Calculated properties

Ni_P in single-layer phosphorene without substrate; r²SCAN+rVV10 (remark: not checked against measurements); formation energy when neutral (from fcc Ni and black P) 1.13 eV; ΔHf (q = 0) with the monolayer as the P reservoir and the elements as the other reservoirs 1.22 eV
α-alumina (space group R-3c, No. 167), calcium incorporated on the aluminum sublattice complexed with zirconium incorporated on the aluminum sublattice, charge +1, spin 1/2, about C1 symmetry, nucleus: Al with 6 O at 1.79 to 2.19 Å, 2.19 Å from the atom with the most spin; HSE06; ²⁷Al nuclear quadrupole coupling constant (NQCC) -6.89 MHz; quadrupolar asymmetry parameter ηQ 0.81; Voronoi spin population of the atom -0.007 electrons; local s-channel spin population (PAW-sphere projection) -0.003 electrons; atomic p spin population ρp (PAW sphere) -0.004 electrons; Nd↑ − Nd↓ in the atom's PAW sphere -0.001 electrons
hafnium-doped GaAs (F-43m) with a dopant concentration of 3.4×10²⁰ atoms/cm³ (1.56% of the gallium replaced), neutral dopants on a regular lattice, r2SCAN cell of the dopant-free crystal, SOC off; r²SCAN (remark: not checked against measurements; dopant states pin the Fermi level, so the carrier count is an estimate); mean energy of the minority-spin Hf d level in the conduction band above the valence band edge 1.76 eV; lower edge of the minority-spin Hf d resonance in the conduction band relative to the valence band maximum 1.59 eV; E_top(Hf d, minority spin, in CB) − E_VBM 1.91 eV; occupied fraction of the Hf d-derived minority-spin level inside the conduction band 0.0 %; share on Hf of the minority-spin Hf d level in the conduction band 45 %
IGZO (space group P2/m, No. 10), silicon incorporated on the gallium sublattice complexed with a gallium-site vacancy, ordered cation arrangement, net magnetization 1 μB (q = +1), 0 μB (q = 0); HSE06 + one-dimensional multiphonon theory (remark: one charge is never the lowest (negative U); the carrier changes its orbital on the way; other routes probably dominate; such values missed their lab check badly, and real capture can be far faster); electron trapping cross-section at 300 K, direct multiphonon mechanism, trap charge +1 before capture 7.1e-17 cm²; electron trapping cross-section at 150 K, direct multiphonon mechanism, trap charge +1 before capture 1.7e-16 cm²; electron trapping cross-section at 450 K, direct multiphonon mechanism, trap charge +1 before capture 4.2e-17 cm²; electron capture coefficient Cn at 300 K by direct multiphonon capture, initial charge state +1 1.7e-09 cm³/s; Eσ for electron capture near 300 K, initial charge state q = +1 -0.03 eV
the reaction Mo(N(CH3)2)4* → Mo(CH3NCH2)(N(CH3)2)3* + H* on Si-terminated tetragonal MoSi2(112) precovered with 19.4 Mo per nm², 1.65 nm² cell; RPBE//rev-vdW-DF2 (remark: the clean surface was searched harder than the layer; the clean surface's value is doubtful); transition-state destabilization relative to the clean surface, both energies referenced to the gas (positive = less stable) -2.46 eV
Pd/ZrN(100) (single adatom, bare surface); RPBE (remark: the same calculation in r2SCAN+rVV10 missed its lab check on barriers; the program warned about an electronic state); ΔE_hop, easy direction 0.064 eV
F on O's site in amorphous In-Ga-Zn oxide (In:Ga:Zn = 5:1:3), at an O site originally bonded to Zn at 1.91 Å, Zn at 1.98 Å, In at 2.29 Å, In at 2.50 Å; HSE06 (remark: a learned potential made the glass; not checked against measurements; one site in one model; includes a lasting rearrangement of the glass); Fermi level, counted upwards from the conduction band minimum, at which the ion takes two electrons and parts into a neutral O vacancy and a distant ion (charge +1) 1.36 eV
monoclinic zirconia (space group P21/c, No. 14), germanium incorporated on the zirconium sublattice, neutral charge state, isotropic average; r²SCAN + T-matrix and Boltzmann transport (remark: this method missed its lab check; the host's anharmonic force constants fit less well than usual); threshold defect concentration (10% decrease in lattice thermal conductivity κ_lat, 300 K) 7.8e+19 cm⁻³
protonolysis reaction HfH3(CH3O)(g) + H2(g) → HfH4(g) + CH3OH(g); collision-limit rate theory on PBE0-D3(BJ)//ωB97X-D3(BJ) (remark: the same calculation in ωB97M-V missed its lab check on rates; no saddle was found, and the real rate may be far lower); log10 k∞ at 100 °C (upper limit, k∞ in cm³ molecule⁻¹ s⁻¹) -37.9; log10 k∞ at 200 °C (upper limit, k∞ in cm³ molecule⁻¹ s⁻¹) -31.6; log10 k∞ at 300 °C (upper limit, k∞ in cm³ molecule⁻¹ s⁻¹) -27.5; log10 k∞ at 400 °C (upper limit, k∞ in cm³ molecule⁻¹ s⁻¹) -24.6
oxygen vacancy in amorphous In–Ga–Zn–O (In:Ga:Zn = 10:1:1), 177-atom supercell, sample 1; r²SCAN (remark: a learned potential made the glass; not checked against measurements; the RPA puts such levels lower in energy; the neutral vacancy may ionise in a larger cell); trap depth below EC of the (+2/0) level, with the energetically preferred site taken for each charge -0.84 eV
anatase TiO2 (space group I41/amd), Bi on Ti's site, charge -1, atom: O with 2 Ti at 1.91 to 1.95 Å and 1 Bi at 2.30 Å, 2.3 Å from the defect; r²SCAN; ground-state Bader charge of O -1.17 e; defect-induced change in the Bader charge on oxygen -0.01 e
Au_Ta substitutional defect in amorphous Ni50Ta50, averaged over sites; r²SCAN (remark: this method missed its lab check; a learned potential made the glass; only 2 sites gave a value; sites were chosen for an easy hop of the host's atom); activation energy of the vacancy hop relative to that of Ta itself (difference in barriers minus vacancy binding) 0.09 eV
a-InGaZnO (In:Ga:Zn = 1:3:6), In atom (bonded to 5 O at 2.06 to 2.18 Å), pristine, quenched model 7; r²SCAN with semicore states (remark: such values missed their lab check, which had only other elements; a learned potential made the glass; the sign means little, as η is near 1); C_Q(¹¹⁵In) 100 MHz
beta-gallium oxide, selenium incorporated on the oxygen sublattice, on O bonded to 3 Ga at 1.91 Å on average, magnetization 1 μB per cell at charge +3 and 0 μB per cell at charge +2; HISS (remark: one charge is never the lowest (negative U); this method missed its lab check); charge-state transition level (3+/2+) referenced to the VBM 1.26 eV; charge-state transition level (3+/2+) under the CBM 4.13 eV
amorphous Ga-Zn oxide (Ga:Zn = 1:1), O atom (neighbours Ga at 1.81 Å (which has 4 O), Zn at 1.90 Å (4 O), Zn at 1.99 Å (4 O)), defect-free, quenched sample 6; r²SCAN (remark: not checked against measurements; a learned potential made the glass); initial-state chemical shift of the O 1s binding energy from its mean in the defect-free film -0.07 eV
cubic yttrium oxide, calcium incorporated on the yttrium sublattice complexed with germanium incorporated on the yttrium sublattice, charge +2, spin 1, on the Y site with 6 O at a mean 2.28 Å and the Y site with 6 O at a mean 2.28 Å, about C1 symmetry, nucleus: O with 2 Y at 2.24 to 2.29 Å and 1 Ca at 2.38 Å, with the most spin; HSE06; atomic p spin population ρp (PAW sphere) 0.683 electrons
Al3Li (space group Pm-3m, No. 221), carbon at an interstitial site complexed with a lithium-site vacancy; r²SCAN + defect scattering theory (remark: not checked against measurements; probably only metastable against splitting into two defects); dilute-limit defect resistivity per at.% 10.9 μΩ cm per at.%
wurtzite AlN alloyed with Zn at 4.17% of the metal sites and O at 4.17% of the non-metal sites, σ = 0, Al46Zn2N46O2 SQS (one configuration), homogeneous P reversal, wurtzite → h-BN-like → inverted wurtzite; r²SCAN; spontaneous polarisation along c, taken as half the switched charge 132.9 μC/cm²
aluminum vacancy near the Al2O3/Al0.25Ga0.75N(0001) interface, interface 1: Ga-polar Al0.25Ga0.75N(0001) against Al2O3, site 0.8 Å into Al0.25Ga0.75N with 3 N and 1 O neighbours; HSE06 (remark: one site in one model; the defect moves or rebonds away from this site; includes a wider rearrangement of the stack; not converged with the cell's size; this method missed its lab check); Franck–Condon (vertical) charge transition level, +4 → +3, above the Al0.25Ga0.75N valence band edge 1.10 eV; Franck-Condon relaxation energy in charge state +3 after the vertical transition from +4 0.83 eV; Franck–Condon (vertical) charge transition level, +3 → +4, above the Al0.25Ga0.75N valence band edge -0.55 eV; Franck-Condon relaxation energy in charge state +4 after the vertical transition from +3 0.82 eV; offset ΔQ of the potential energy minima in the configuration coordinate diagram, +4/+3 2.2 amu^½ Å
AlN(0001) with 0.75 F per top-layer Al atom, surface Al atom (bonded to F and 2 N, and to F of the adsorbate; 1.8 Å below the adsorbate-free surface's top heavy atom) beside reacted CF2 (split into C (on Al and N) and 2 × F (on Al)), coverage 1.00 × 10¹⁴ cm⁻²; HSE06 ΔSCF on r²SCAN+rVV10 geometries (remark: its lab check passed, but had no case like this; the slab has an unscreened polarization field; the slab's own field lowers the top's lines by roughly 0.55 eV against the substrate's; its calibration, in a metal, may not carry over; other products may be lower); binding energy Eb of the aluminum 2p3/2 level with respect to the vacuum level of the surface without adsorbates (calibrated to one measured line) 80.85 eV
bare monoclinic HfO2(001), Si atom (bonded to N and 3 C; Si-N 1.72 Å, Si-C 1.85 to 1.93 Å) of intact adsorbed SiMe3(NHSiMe3), coverage 0.95 per nm²; r²SCAN+rVV10 (remark: the surface is metastable, as it has a lower form; at best metastable, as a reacted form is lower; a bond of the surface opens); vertical offset Δz from the highest non-H atom of the pre-adsorption surface 2.6 Å
a single Ir adatom at a B step (with a triangular microfacet), with Al in every second site of its edge, of Ir(111); transition-state theory on r²SCAN+rVV10 (remark: this method missed its lab check on barriers; the adatom is metastable, as it's lower once it enters or rearranges the surface; the added element's arrangement is assumed); hopping rate per path along the step edge, at its foot, at 25 °C 0.0035 s⁻¹; hopping rate per path along the step edge, at its foot, at 100 °C 3.1 s⁻¹
diamond cubic silicon, substitutional bismuth dopant complexed with a substitutional platinum dopant, charge-state-specific ground-state geometry; DD-r²SCAN (remark: the spin is unsure); ΔV_rel (q = +1, EF = EV) 14.2 Å3; charge-state +1 relaxation volume, Fermi level pinned to the conduction band edge 11.5 Å3; ∂E^f/∂ε_biax, (001) plane, tensile ε > 0, q = +1, EF = VBM -111 meV/%; strain derivative of the defect formation energy for uniaxial stress along [110] (tensile strain positive), charge state +1, EF at the VBM, minimum over defect orientations -113 meV/%; strain coefficient of the formation energy (tension positive) for uniaxial loading along [110] with free lateral relaxation, most positive over orientations, charge +1, Fermi level at EV 9 meV/%
(Ca, Ge)-codoped w-AlN with Ca on 25% and Ge on 25% of cation sites, σ = 0, Al24Ca12Ge12N48 SQS (one configuration), homogeneous P reversal, wurtzite → h-BN-like → inverted wurtzite; HSE06 on r²SCAN+rVV10 geometries (remark: not checked against measurements); switching barrier Eb 303.8 meV per formula unit
bare TiO2-terminated tetragonal SrTiO3(001), etch step *OH + *OH → *O + H2O(g) (H2O forming from OH and a neighbouring OH; once the site has reacted with 2 HCl), in-plane supercell area: 1.21 nm2; r²SCAN+rVV10; interatomic O-H distance in the activated complex (bond made by the reaction) 1.10 Å; O-H separation at the saddle point (bond broken in the reaction) 1.39 Å; O-Sr interatomic distance at the saddle point, shorter of two bonds the reaction breaks 2.89 Å; O–Sr distance at the saddle point, longer of two bonds broken by the reaction 3.24 Å; O-Ti interatomic distance at the saddle point, shorter of two bonds the reaction breaks 2.23 Å; O–Ti distance at the saddle point, longer of two bonds broken by the reaction 2.37 Å
interface model of orthorhombic Hf0.5Zr0.5O2(100) on a-SiO2, O vacancy with added Cl (charge -1; 0.1 Å into the amorphous SiO2 from the interface; nearest its centre are Cl at 0.0 Å, Hf at 2.5 Å and Zr at 2.5 Å) in a stack; PBEsol on HSE06 geometries (remark: atoms' shifts narrowly missed their lab check; one small model of the interface; the alloy is an ordered stand-in; includes a wider rearrangement of the stack; atoms move off their sites); defect-induced O 1s core-level binding energy shift (initial-state approximation, single atom at 3.0 Å from the defect centre, lower-valued of 2 groups there) -0.30 eV; defect-induced O 1s core-level binding energy shift (initial-state approximation, single atom at 3.0 Å from the defect centre, higher-valued of 2 groups there) -0.23 eV; defect-induced O 1s core-level binding energy shift (initial-state approximation, single atom at 3.2 Å from the defect centre, lower-valued of 2 groups there) -0.38 eV; defect-induced O 1s core-level binding energy shift (initial-state approximation, single atom at 3.2 Å from the defect centre, higher-valued of 2 groups there) -0.14 eV; defect-induced Si 2p core-level binding energy shift (initial-state approximation, single atom at 3.3 Å from the defect centre, lower-valued of 2 groups there) -0.54 eV; defect-induced Si 2p core-level binding energy shift (initial-state approximation, single atom at 3.3 Å from the defect centre, higher-valued of 2 groups there) -0.27 eV
zircon (ZrSiO4), silver at an interstitial site; DD-RSH-CAM (remark: a lower state may be missing; the carriers may be the host's own; a further charge may be stable; this method missed its lab check); maximum stable charge state, q_max 3 e; lowest value of q among the stable charge states -1 e
IrSi (space group Pnma), Br migration by the interstitial mechanism, at rest Br takes a site of Si and pushes that atom out, in the fastest direction, along [010]; r²SCAN + harmonic transition-state theory (remark: not checked against measurements; the lowest interstitial has a host atom off its site, which may take a high barrier to reach; the small cell strains the interstitial, raising its energy; the small cell strains the saddle, raising its energy; most of the impurity would be trapped at vacancies, so a measured diffusivity would be lower); log₁₀[D(100 °C)/(m² s⁻¹)] -27.8; log₁₀[D(400 °C)/(m² s⁻¹)] -18.7; log₁₀[D(800 °C)/(m² s⁻¹)] -14.5; diffusion activation energy Q (from the slope of the Arrhenius plot at 400 °C) 1.51 eV; base-10 logarithm of the Arrhenius prefactor for diffusion in m²/s at 400 °C -7.4
rhombohedral lanthanum aluminate, bismuth incorporated on the aluminum sublattice, spin magnetic moments of 1 and 0 μB in charge states +1 and 0, respectively; r²SCAN (remark: one charge is never the lowest (negative U); such values missed their lab check); lattice relaxation energy in charge state +1, starting from the relaxed structure of charge state 0 1.13 eV; Huang–Rhys factor in charge state +1, starting from the geometry of charge state 0 46; effective phonon energy ħΩ in charge state +1, along the +1/0 configuration coordinate 19 meV; lattice relaxation energy in charge state 0, starting from the relaxed structure of charge state +1 1.12 eV; Huang–Rhys factor in charge state 0, starting from the geometry of charge state +1 37; effective phonon energy ħΩ in charge state 0, along the +1/0 configuration coordinate 25 meV
reaction Rh(Cp)* → Rh(cyclo[CCHCHCHCH])* + H* on Al/Rh-terminated RhAl(110) precovered with 2.0 Al(CH3) per nm², periodic surface cell of 1.01 square nanometres; optB88-vdW//rev-vdW-DF2 (remark: the same calculation in rev-vdW-DF2 missed its lab check on clean surfaces' barriers; an adsorbed state may be short-lived); reverse barrier referenced to the products adsorbed separately 0.58 eV
ZrO2 (polar orthorhombic, No. 29) doped with Sc and Mo on 12.5% and 6.25% of the cation sites respectively, cell relaxed to zero stress, single Zr26Sc4Mo2O64 SQS, all units switched together via the tetragonal structure; LDA (remark: the same calculation in r2SCAN+rVV10 missed its lab check; real films switch at far lower fields); Ec,int from the path's maximum slope, forward direction 9.3 MV/cm; homogeneous-switching coercive field from the path's steepest slope, backward 10.0 MV/cm
TiN (100) (bare starting surface, added oxygen coverage 8.4 nm⁻²), recoil ejection of TiO from the surface, TiO incl. shared ligands, outward surface-normal kick, 5 Ti-N, 1 O-Ti surface bonds, Ti 1.80 Å below the top atom, 0.71 nm² cell, 0 K; r²SCAN molecular dynamics (remark: not checked against measurements; it probably has to squeeze past another atom; a weaker kick sends it skimming sideways, and might free it in the end; the threshold for a recoil of one of its atoms alone could be quite different); Eth for recoil ejection 13.4 eV; threshold recoil energy as a multiple of the removal energy without relaxation 1.31